the transition state for diffusion of O into the Ru(10-10) surface, 1.4 O atoms/nm², between its most stable site on the surface and that up to 2.15 Å deep by rev-vdW-DF2 -> height of O above the clean surface's top atoms -0.73 Å, distance from O to the nearest Ru 1.90 Å, Bader charge of O -0.94 e
subsurface interstitial O under the ferromagnetic Ni(111) surface, 2.1 O nm⁻², minimum-energy site for 2.15 Å ≤ depth ≤ 4.3 Å by rev-vdW-DF2 -> height of O above the clean surface's top atoms -2.93 Å, distance from O to the nearest Ni 1.89 Å, Bader charge of O -0.98 e, change in the slab's magnetic moment 0.0 μB
O in place of one Ti atom 2.2 Å below the TiN(100) surface, relaxed O position: off-site by rev-vdW-DF2 (remark: run without spin, though it may be magnetic) -> height of O above the clean surface's top atoms -0.59 Å, displacement of O from the lattice site 1.61 Å, distance from O to the nearest N 1.49 Å, Bader charge of O -0.86 e, largest displacement of a host atom 0.90 Å
Si-terminated MnP-type RhSi(011) with O substituted for one Rh atom 3.3 Å below the surface, unit cell with b < a < c, O leaves the site during geometry optimization by rev-vdW-DF2 -> height of O above the clean surface's top atoms -3.76 Å, displacement of O from the lattice site 1.11 Å, distance from O to the nearest Si 1.76 Å, Bader charge of O -1.69 e, largest displacement of a host atom 0.17 Å
O in place of one Si atom in the top plane of the Si-terminated C49-TiSi2(021) surface, axes a < c < b, O relaxes off the site by rev-vdW-DF2 (remark: the real surface would probably be partly covered by its own adatoms) -> height of O above the clean surface's top atoms 0.17 Å, displacement of O from the lattice site 2.06 Å, distance from O to the nearest Si 1.73 Å, distance from O to the nearest Ti 2.03 Å, Bader charge of O -1.40 e, largest displacement of a host atom 0.27 Å
O absorbed interstitially just beneath the Al3Sc(111) surface with Al/Sc termination, 9 O* per cell, areal density 10.3 nm⁻², weakest-binding one moved to its minimum-energy site in the first 2.15 Å under the surface, other O* staying adsorbed by rev-vdW-DF2 (remark: the layer reconstructs the surface, and other reconstructions may be lower) -> height of O above the clean surface's top atoms -0.43 Å, distance from O to the nearest Al 1.82 Å, distance from O to the nearest Sc 2.21 Å, distance from O to the nearest other O of the layer 2.58 Å, Bader charge of O -1.72 e
substitutional O at the Zr site 1.1 Å below the Si-terminated ZrSi2(021) surface, axes c < a < b, O relaxes off the site by rev-vdW-DF2 (remark: metastable, as the impurity lies over 1 eV lower away from the site) -> height of O above the clean surface's top atoms -0.76 Å, displacement of O from the lattice site 1.65 Å, distance from O to the nearest Si 1.68 Å, Bader charge of O -1.59 e, largest displacement of a host atom 0.39 Å
one O-for-Al substitution 2.8 Å deep in RuAl(100) with Al termination, relaxed O position: off-site by rev-vdW-DF2 -> height of O above the clean surface's top atoms -4.14 Å, displacement of O from the lattice site 1.32 Å, distance from O to the nearest Al 1.85 Å, distance from O to the nearest Ru 2.11 Å, Bader charge of O -1.15 e, largest displacement of a host atom 0.19 Å
Co/Si-terminated CoSi2(110) with one Si atom in the outermost plane replaced by O, relaxed O position: off-site by rev-vdW-DF2 (remark: metastable, as the impurity lies lower away from the site) -> height of O above the clean surface's top atoms 0.21 Å, displacement of O from the lattice site 1.02 Å, distance from O to the nearest Si 1.64 Å, distance from O to the nearest Co 2.08 Å, Bader charge of O -1.30 e, largest displacement of a host atom 0.17 Å
transition state for O penetration into the Al-terminated Al3Ta(110) surface, the most weakly bound atom of an adsorbed layer of 4.3 O atoms/nm² (3 per cell), with the others left on the surface, between its most stable site up to 2.15 Å deep and that 2.15 to 5 Å deep by rev-vdW-DF2 -> height of O above the clean surface's top atoms -2.90 Å, distance from O to the nearest Al 1.78 Å, distance from O to the nearest other O of the layer 4.65 Å, Bader charge of O -1.75 e
transition state for O penetration into the Si-terminated NiSi2(111) surface, most weakly bound O adatom at a coverage of 5.9 atoms/nm² (3 per cell), the rest remaining adsorbed, between its most stable surface site and its most stable subsurface site within 2.58 Å of the surface by rev-vdW-DF2 (remark: the layer reconstructs the surface, and other reconstructions may be lower; the saddle leads to a state with a displaced host atom) -> height of O above the clean surface's top atoms -0.22 Å, distance from O to the nearest Si 1.72 Å, distance from O to the nearest Ni 2.02 Å, distance from O to the nearest other O of the layer 2.69 Å, Bader charge of O -1.54 e
O-doped Pd(111) (one substitutional dopant, site 2.3 Å below the surface), relaxed O position: off-site by rev-vdW-DF2 -> height of O above the clean surface's top atoms -0.79 Å, displacement of O from the lattice site 1.47 Å, distance from O to the nearest Pd 1.93 Å, Bader charge of O -0.66 e, largest displacement of a host atom 0.16 Å
O absorbed interstitially just beneath the IrAl(110) surface with Al/Ir termination, weakest-bound O at 5.9 atoms/nm² (3/cell), most stable site at 2.15–4.3 Å depth, others still adsorbed by rev-vdW-DF2 (remark: a whole plane shifted sideways, so it may depend on the slab's size) -> height of O above the clean surface's top atoms -3.52 Å, distance from O to the nearest Al 1.85 Å, distance from O to the nearest Ir 2.05 Å, distance from O to the nearest other O of the layer 4.90 Å, Bader charge of O -1.41 e
the transition state for diffusion of O into the Ni/Si-terminated NiSi(111) surface, axes b < a < c, the most weakly bound atom of an adsorbed layer of 10.4 O atoms/nm² (8 per cell), with the others left on the surface, between its most stable site on the surface and that up to 2.15 Å deep by rev-vdW-DF2 (remark: the layer reconstructs the surface, and other reconstructions may be lower; the saddle leads to a state with another adatom moved) -> height of O above the clean surface's top atoms 0.28 Å, distance from O to the nearest Si 1.69 Å, distance from O to the nearest other O of the layer 2.53 Å, Bader charge of O -1.59 e
atomic oxygen occupying a subsurface interstice of the stepped Ir(211) facet, 7 O* per cell, areal density 9.6 nm⁻², weakest-binding one moved to its minimum-energy site in the first 2.15 Å under the surface, other O* staying adsorbed by rev-vdW-DF2 (remark: metastable, as a structure with another adatom moved lies lower) -> height of O above the clean surface's top atoms -0.49 Å, distance from O to the nearest Ir 2.00 Å, distance from O to the nearest O 2.34 Å, distance from O to the nearest other O of the layer 2.34 Å, Bader charge of O -0.87 e
O in place of one Co atom 0.2 Å below the Al/Co-terminated CoAl(110) surface, O relaxes off the site by rev-vdW-DF2 (remark: metastable, as the impurity lies lower away from the site) -> height of O above the clean surface's top atoms 0.54 Å, displacement of O from the lattice site 1.52 Å, distance from O to the nearest Al 1.89 Å, distance from O to the nearest Co 1.93 Å, Bader charge of O -1.48 e, largest displacement of a host atom 0.27 Å